DFT results

Calculations on O6 Ti2 W1 (space group #31) with r2SCAN+U yield a volume per atom of 13 Å³/atom. With r²SCAN, we obtain for TiV4CrGa2 (space group R3m) a volume per atom of 14 Å³/atom. Calculations on As2 Cu1 Li1 Mn2 (space group #129) with r²SCAN yield a volume per atom of 17 Å³/atom. Calculations on Zr3Co2Ni2Sn3 (space group I-4m2) with PBEsol yield a volume per atom of 17 Å³/atom.